Q: What does GGA-PBEsol give for tetragonal Rh$_3$Sn intermetallic in I4/mmm, no. 139 (under biaxial strain of -2% in the (100) plane)?
A: The volume is 14.6 Å³/atom.

Q: What does PET-OMAD-S (machine-learned potential) give for tetragonal Ti$_2$N$_2$S in I4/mmm, no. 139?
A: The volume is 16.3 Å³/atom.